First-principles data

| crystal | space group | functional | result |
|---|---|---|---|
| MgZr<sub>6</sub>Bi | Amm2, No. 38 | DFT (r2SCAN) | Im ε<sub>inter</sub> at ħω = 0.5 eV 82; Im ε<sub>inter</sub> at ħω = 0.75 eV 66; Im ε<sub>inter</sub> at ħω = 1 eV 51; Im ε<sub>inter</sub> at ħω = 1.25 eV 39; Im ε<sub>inter</sub> at ħω = 1.5 eV 33; Im ε<sub>inter</sub> at ħω = 2 eV 23 |
| LaSc<sub>2</sub>MgPt<sub>2</sub> | P-3m1, No. 164 | DFT (r2SCAN) | Im ε<sub>inter</sub> at ħω = 0.5 eV 53; Im ε<sub>inter</sub> at ħω = 0.75 eV 42; Im ε<sub>inter</sub> at ħω = 1 eV 28; Im ε<sub>inter</sub> at ħω = 1.25 eV 27; Im ε<sub>inter</sub> at ħω = 1.5 eV 20; Im ε<sub>inter</sub> at ħω = 2 eV 17 |
| ThPtAs | P3m1, No. 156 | DFT (r2SCAN) | Im ε<sub>inter</sub> at ħω = 3 eV 15; Im ε<sub>inter</sub> at ħω = 5 eV 11 |
| BaScPt<sub>2</sub>Ga<sub>2</sub> | P-3m1, No. 164 | DFT (r2SCAN) | Im ε<sub>inter</sub> at ħω = 3 eV 13; Im ε<sub>inter</sub> at ħω = 5 eV 7.2 |
| ScMgAl<sub>2</sub> | P4/mmm, No. 123 | DFT (r2SCAN) | Im ε<sub>inter</sub> at ħω = 0.5 eV 26; Im ε<sub>inter</sub> at ħω = 0.75 eV 23; Im ε<sub>inter</sub> at ħω = 1 eV 20; Im ε<sub>inter</sub> at ħω = 1.25 eV 16; Im ε<sub>inter</sub> at ħω = 1.5 eV 23; Im ε<sub>inter</sub> at ħω = 2 eV 27 |
| Mg<sub>2</sub>Ir<sub>5</sub>GeB<sub>2</sub> | P4/mbm, No. 127 | DFT (r2SCAN) | Im ε<sub>inter</sub> at ħω = 3 eV 13; Im ε<sub>inter</sub> at ħω = 5 eV 9.6 |
| SrNi<sub>5</sub>Sn<sub>3</sub> | Cmcm, No. 63 | DFT (r2SCAN) | Im ε<sub>inter</sub> at ħω = 0.5 eV 75; Im ε<sub>inter</sub> at ħω = 0.75 eV 52; Im ε<sub>inter</sub> at ħω = 1 eV 38; Im ε<sub>inter</sub> at ħω = 1.25 eV 28; Im ε<sub>inter</sub> at ħω = 1.5 eV 19; Im ε<sub>inter</sub> at ħω = 2 eV 13 |
| Heusler LaAu<sub>2</sub>In | Fm-3m, No. 225 | DFT (r2SCAN) | Im ε<sub>inter</sub> at ħω = 0.5 eV 81; Im ε<sub>inter</sub> at ħω = 0.75 eV 59; Im ε<sub>inter</sub> at ħω = 1 eV 42; Im ε<sub>inter</sub> at ħω = 1.25 eV 28; Im ε<sub>inter</sub> at ħω = 1.5 eV 10; Im ε<sub>inter</sub> at ħω = 2 eV 7.1 |
| CaRu<sub>2</sub>As<sub>2</sub> | I4/mmm, No. 139 | DFT (r2SCAN) | Im ε<sub>inter</sub> at ħω = 3 eV 10; Im ε<sub>inter</sub> at ħω = 5 eV 9.3 |
| Pt<sub>2</sub>As | C2/m, No. 12 | DFT (r2SCAN) | Im ε<sub>inter</sub> at ħω = 0.5 eV 50; Im ε<sub>inter</sub> at ħω = 0.75 eV 52; Im ε<sub>inter</sub> at ħω = 1 eV 45; Im ε<sub>inter</sub> at ħω = 1.25 eV 35; Im ε<sub>inter</sub> at ħω = 1.5 eV 30; Im ε<sub>inter</sub> at ħω = 2 eV 21 |
| MoGe | P213 | DFT (r2SCAN) | Im ε<sub>inter</sub> at ħω = 0.5 eV 91; Im ε<sub>inter</sub> at ħω = 0.75 eV 43; Im ε<sub>inter</sub> at ħω = 1 eV 30; Im ε<sub>inter</sub> at ħω = 1.25 eV 16; Im ε<sub>inter</sub> at ħω = 1.5 eV 13; Im ε<sub>inter</sub> at ħω = 2 eV 14 |
| La<sub>5</sub>MgCo<sub>2</sub> | Immm, No. 71 | DFT (r2SCAN) | Im ε<sub>inter</sub> at ħω = 0.5 eV 92; Im ε<sub>inter</sub> at ħω = 0.75 eV 63; Im ε<sub>inter</sub> at ħω = 1 eV 36; Im ε<sub>inter</sub> at ħω = 1.25 eV 27; Im ε<sub>inter</sub> at ħω = 1.5 eV 25; Im ε<sub>inter</sub> at ħω = 2 eV 18 |
| Zr<sub>2</sub>CrIr<sub>2</sub>CuAl<sub>2</sub> | P-4m2, No. 115 | DFT (r2SCAN) | Im ε<sub>inter</sub> at ħω = 0.5 eV 14; Im ε<sub>inter</sub> at ħω = 0.75 eV 13; Im ε<sub>inter</sub> at ħω = 1 eV 15; Im ε<sub>inter</sub> at ħω = 1.25 eV 19; Im ε<sub>inter</sub> at ħω = 1.5 eV 22; Im ε<sub>inter</sub> at ħω = 2 eV 19 |
| MgAu4Bi5 | C2/m | r2SCAN+rVV10 | Im ε<sub>inter</sub> at ħω = 3 eV 15; Im ε<sub>inter</sub> at ħω = 5 eV 5.6 |
| Sc<sub>2</sub>SbP | P6<sub>3</sub>/mmc, No. 194 | DFT (r2SCAN) | Im ε<sub>inter</sub> at ħω = 3 eV 16; Im ε<sub>inter</sub> at ħω = 5 eV 7.7 |
| La<sub>6</sub>Ru<sub>2</sub>IrAu | R3, No. 146 | DFT (r2SCAN) | Im ε<sub>inter</sub> at ħω = 0.5 eV 54; Im ε<sub>inter</sub> at ħω = 0.75 eV 34; Im ε<sub>inter</sub> at ħω = 1 eV 33; Im ε<sub>inter</sub> at ħω = 1.25 eV 30; Im ε<sub>inter</sub> at ħω = 1.5 eV 25; Im ε<sub>inter</sub> at ħω = 2 eV 20 |
| MgHfCo<sub>2</sub> | Fm-3m, No. 225 | DFT (r2SCAN) | Im ε<sub>inter</sub> at ħω = 0.5 eV 37; Im ε<sub>inter</sub> at ħω = 0.75 eV 36; Im ε<sub>inter</sub> at ħω = 1 eV 33; Im ε<sub>inter</sub> at ħω = 1.25 eV 32; Im ε<sub>inter</sub> at ħω = 1.5 eV 29; Im ε<sub>inter</sub> at ħω = 2 eV 20 |
| YCu<sub>6</sub>Ga<sub>4</sub> | P-6m2, No. 187 | DFT (r2SCAN) | Im ε<sub>inter</sub> at ħω = 3 eV 10; Im ε<sub>inter</sub> at ħω = 5 eV 7.3 |
| W<sub>3</sub>MoAl | C2/m, No. 12 | DFT (r2SCAN) | Im ε<sub>inter</sub> at ħω = 3 eV 24; Im ε<sub>inter</sub> at ħω = 5 eV 19 |
| Rb<sub>3</sub>Cu<sub>8</sub>S<sub>6</sub> | C2/m, No. 12 | DFT (r2SCAN) | Im ε<sub>inter</sub> at ħω = 0.5 eV 4.7; Im ε<sub>inter</sub> at ħω = 0.75 eV 1.7; Im ε<sub>inter</sub> at ħω = 1 eV 1.4; Im ε<sub>inter</sub> at ħω = 1.25 eV 0.49; Im ε<sub>inter</sub> at ħω = 1.5 eV 1.1; Im ε<sub>inter</sub> at ħω = 2 eV 1.6 |
| TiPd<sub>2</sub>Au<sub>2</sub> | C2/m, No. 12 | DFT (r2SCAN) | Im ε<sub>inter</sub> at ħω = 0.5 eV 44; Im ε<sub>inter</sub> at ħω = 0.75 eV 30; Im ε<sub>inter</sub> at ħω = 1 eV 21; Im ε<sub>inter</sub> at ħω = 1.25 eV 30; Im ε<sub>inter</sub> at ħω = 1.5 eV 35; Im ε<sub>inter</sub> at ħω = 2 eV 28 |
| Mg<sub>3</sub>Ag<sub>12</sub>Ga | P4/mmm, No. 123 | DFT (r2SCAN) | Im ε<sub>inter</sub> at ħω = 3 eV 6.5; Im ε<sub>inter</sub> at ħω = 5 eV 3.4 |
| LaZn<sub>2</sub> | Fd-3m, No. 227 | DFT (r2SCAN) | Im ε<sub>inter</sub> at ħω = 0.5 eV 41; Im ε<sub>inter</sub> at ħω = 0.75 eV 52; Im ε<sub>inter</sub> at ħω = 1 eV 109; Im ε<sub>inter</sub> at ħω = 1.25 eV 42; Im ε<sub>inter</sub> at ħω = 1.5 eV 28; Im ε<sub>inter</sub> at ħω = 2 eV 27 |
| La2PdZn3Al4 | P-4m2 | DFT (r2SCAN) | Im ε<sub>inter</sub> at ħω = 3 eV 12; Im ε<sub>inter</sub> at ħω = 5 eV 8.4 |
| Ba<sub>4</sub>AgAu<sub>3</sub> | Pmm2, No. 25 | DFT (r2SCAN) | Im ε<sub>inter</sub> at ħω = 3 eV 4.8; Im ε<sub>inter</sub> at ħω = 5 eV 4.3 |
| TaV2W2 | R-3m | DFT (r2SCAN) | Im ε<sub>inter</sub> at ħω = 3 eV 18; Im ε<sub>inter</sub> at ħω = 5 eV 21 |
| ZrAu<sub>6</sub>Al | C2/m, No. 12 | DFT (r2SCAN) | Im ε<sub>inter</sub> at ħω = 3 eV 15; Im ε<sub>inter</sub> at ħω = 5 eV 7.0 |
| Ba<sub>2</sub>Pt<sub>4</sub>Ge<sub>3</sub>Sb | P-4m2, No. 115 | DFT (r2SCAN) | Im ε<sub>inter</sub> at ħω = 3 eV 7.6; Im ε<sub>inter</sub> at ħω = 5 eV 7.7 |
| Ca<sub>3</sub>IrN<sub>3</sub> | P6<sub>3</sub>/m, No. 176 | DFT (r2SCAN) | Im ε<sub>inter</sub> at ħω = 0.5 eV 3.0; Im ε<sub>inter</sub> at ħω = 0.75 eV 2.0; Im ε<sub>inter</sub> at ħω = 1 eV 7.0; Im ε<sub>inter</sub> at ħω = 1.25 eV 8.3; Im ε<sub>inter</sub> at ħω = 1.5 eV 6.0; Im ε<sub>inter</sub> at ħω = 2 eV 3.2 |
| Zr<sub>4</sub>Cu<sub>3</sub> | I4/mmm, No. 139 | DFT (r2SCAN) | Im ε<sub>inter</sub> at ħω = 3 eV 15; Im ε<sub>inter</sub> at ħω = 5 eV 8.6 |
| Sr<sub>2</sub>NiCu<sub>3</sub>Sb<sub>4</sub> | P-4m2, No. 115 | DFT (r2SCAN) | Im ε<sub>inter</sub> at ħω = 3 eV 10; Im ε<sub>inter</sub> at ħω = 5 eV 7.7 |
| TiMo<sub>15</sub> | Cmmm, No. 65 | DFT (r2SCAN) | Im ε<sub>inter</sub> at ħω = 0.5 eV 46; Im ε<sub>inter</sub> at ħω = 0.75 eV 33; Im ε<sub>inter</sub> at ħω = 1 eV 31; Im ε<sub>inter</sub> at ħω = 1.25 eV 32; Im ε<sub>inter</sub> at ħω = 1.5 eV 31; Im ε<sub>inter</sub> at ħω = 2 eV 30 |